Calculated properties

According to r2SCAN meta-GGA, the (21-31) surface of CrSn6Ge6Te13 (space group R3) has a surface energy σ of 0.21 J/m2.